DFT results

## ReO3-type WO3
LAK results
remark: doubtful: it includes the strain energy of another functional's geometry
total energy with respect to the Im-3 structure: 0.28 meV per atom